Calculated properties

[SevenNet-l3i5 (machine-learned potential)] SnGe2Si (Cm, No. 8): excess enthalpy over a mechanical mixture of R3m Ge3Si and R3m Sn3Si = 17.00 meV/atom
[vdW-DF-C09] Sn2GeSi (Cm, No. 8): excess enthalpy over a mechanical mixture of R3m Ge3Si and R3m Sn3Si = 6.022 meV/atom